DFT results

MS-B86bl predicts that a substitutional phosphorus impurity at the oxygen site (P_O) (next to 3 V) in CaV2O5 in #11 (1 in 20) has a net spin moment of the cell of 0.999 μB and a largest spin moment on one atom of 0.991 μB.

DFT (PBEsol) predicts that BaInGe (11-20) in #156 (6.8 Å film) has a density of states within about 0.2 eV of the Fermi level of 0.418 states/eV per atom.

revTPSS gives LaCr6S8 in R-3 a density of states within about 0.4 eV of the Fermi level of 0.445 states/eV per atom.

DFT (r2SCAN) predicts that V3Se4 (010) in #12 (5.0 Å film) (remark: not the ground state) has a density of states within about 0.2 eV of the Fermi level of 0.327 states/eV per atom, a spin polarisation near the Fermi level of -29.81 % and a largest spin moment on one atom of 2.221 μB.

optB88-vdW gives the neutral nitrogen interstitial (N_i) in ScCu4Al in #216 (24-atom cell) a density of states within about 0.4 eV of the Fermi level of 0.326 states/eV per atom.

WC predicts that RuIr (10-10) in #164 (4.7 Å film) has a work function of 5.29 eV.

r²SCAN+SOC gives a neutral palladium antisite on the gold site (Pd_Au) (7-fold site) in Ba6PdAu2Ag in #146 (30-atom cell, from the pure elements) (remark: doubtful: it includes the strain energy of another functional's geometry) a formation energy of 0.44 eV.

DFT (PBEsol) gives SrCuGaSi2 in #119 a density of states within about 0.4 eV of the Fermi level of 0.218 states/eV per atom.

optPBE-vdW gives HfTi7Al2N6 in P3m1 a computed gap between filled and empty levels of 0.000 eV.

DFT (r2SCAN) gives a free-standing 2D crystal of MnPdTe2 in #160 (2 layers) a density of states within about 0.2 eV of the Fermi level of 0.438 states/eV per atom, a spin polarisation near the Fermi level of 26.57 % and a largest spin moment on one atom of 4.131 μB.

DFT (PBEsol) predicts that the (001) surface of Ba4SiCl4 in C2/m (9.7 Å film) has a surface energy of 0.12 J/m².

PBEsol+DMFT gives Fe5Al3B2 in #127 a largest lasting moment of a d shell in the paramagnet of 0.799 μB and a largest instantaneous moment of a d shell of 1.823 μB.